crystal & space group & system & method & result \\
\hline
SnBi$_{4}$S$_{7}$ & No. 8 & uniaxially strained by -1.5% along [100] & WC & hole conductivity effective mass (directional harmonic mean) 0.471 m₀ \\
PbTiAs$_{2}$O$_{8}$ & No. 12 & biaxially strained by +3% in the (010) plane & DFT-r2SCAN & electron effective mass m* 1.34 m₀ \\
SnGe$_{5}$Se$_{5}$Te & No. 10 & - & DFT-PBEsol & mean atomic volume 22.9 Å^3/atom \\
TaIr$_{2}$ & No. 227 & - & MACE-MPA-0 (machine-learned potential) & modulus of rigidity (Hill average) 104.3 GPa; VRH Young's modulus 283.3 GPa; C11 445.8 GPa; C12 276.3 GPa; C44 119.8 GPa; ν (Hill average) 0.358 \\